When monoclinic NiFe3O5F in P21, monoclinic is calculated with r²SCAN+U, the maximum atomic magnetic moment μ_max is 3.88 μB, the spontaneous magnetization is 0.00 T and the magnetic energy difference ΔE = E_other − EFM (lowest-energy other order) is -195 meV per magnetic atom.